Computed values

With DFT (PBEsol), we obtain for SrCa3F8 (Pm-3m) an atomic volume of 14 Å³ per atom.